First-principles data

LAK run on Cr1 Mo2 N4 Ti1 in P3m1, under 2.5 GPa finished: density of states within about 0.2 eV of the Fermi energy = 0.427 states/eV per atom